We ran PBE on Mn2YO4 in No. 15 (remark: not the ground state) and found that its unit cell dimension a is 8.909 Å, its lattice parameter b is 8.712 Å, its unit-cell parameter c is 6.366 Å, its density ρ is 4.740 g cm⁻³, its average nearest-neighbour interatomic distance is 2.022 Å and its conventional unit-cell parameter β is 131.8 degrees.
We ran LDA on MgSe in No. 186 (at the lattice parameters of MgS) and found that its calculated VBM–CBM gap is 3.27 eV. In experiments on unstrained MgSe (zinc blende, F-43m), the band gap is 4.05 eV (300 K).
We ran r2SCAN on Sr2Pd2Mg in C2/c and found that its avg. NN distance at the Mg site (4 neighbors) is 2.711 Å.
We ran PBEsol on In in No. 225 and found that its density of states within about 0.2 eV of the Fermi energy is 0.470 states/eV per atom, its C11 is 44.19 GPa, its C12 is 44.51 GPa and its C44 is 10.51 GPa.